First-principles data

Cr [Im-3m], at 9 GPa
functional: r2SCAN
density of states within about 0.2 eV of the Fermi level: 0.595 states/eV per atom
mean Fermi velocity: 5.860 10⁵ m/s
Drude plasma energy (mean over directions): 7.505 eV
resistivity times mean free path, ρλ (mean over directions): 5.792 10⁻¹⁶ Ω m²

WTiSSe3 [P3m1]
functional: PBE+D3(BJ)
density of states within about 0.2 eV of the Fermi level: 0.286 states/eV per atom

Ti2ZrN3 [P-3m1], uniaxial [0001] strain of +0.75%
functional: LAK
density of states within about 0.2 eV of the Fermi level: 0.365 states/eV per atom

WTiN2 [R-3m]
functional: LDA
density of states within about 0.2 eV of the Fermi level: 0.506 states/eV per atom
mean Fermi velocity: 6.322 10⁵ m/s

Ti2PdNiSi4 [Pm], at 3 GPa
functional: r2SCAN
density of states within about 0.2 eV of the Fermi level: 0.378 states/eV per atom

PdPt2Fe [P4/mmm], lattice fixed to that of FePt2Ni
functional: r2SCAN
density of states within about 0.2 eV of the Fermi level: 0.687 states/eV per atom
mean Fermi velocity: 4.220 10⁵ m/s
spin polarisation near the Fermi level: -28.82 %
largest spin moment on one atom: 3.468 μB

PtCo3GeSi3 [R3]
functional: LDA
density of states within about 0.2 eV of the Fermi level: 0.458 states/eV per atom

Pt5W2Ta3 [P4/mmm]
functional: PBE
remark: doubtful
density of states within about 0.2 eV of the Fermi level: 0.708 states/eV per atom

AuSn2 [I4/mmm]
functional: r²SCAN+rVV10
remark: doubtful: the k-mesh, or the interpolation on it, may be too coarse
density of states within about 0.2 eV of the Fermi level: 0.332 states/eV per atom
mean Fermi velocity: 10.21 10⁵ m/s

TiW3Si5 [Cm]
functional: r2SCAN
density of states within about 0.2 eV of the Fermi level: 0.185 states/eV per atom

PtLiF6 [R-3], (0001) in-plane biaxial strain of +1.5%
functional: PBEsol
density of states within about 0.2 eV of the Fermi level: 0.969 states/eV per atom
energy relative to the unstrained cell: -0.282 meV/atom
mean in-plane stress, positive in tension: 0.387 GPa

ZnSiAsSb [R3m], (0001) in-plane biaxial strain of -1%
functional: PBE+D3(BJ)
density of states within about 0.2 eV of the Fermi level: 0.345 states/eV per atom
mean Fermi velocity: 4.441 10⁵ m/s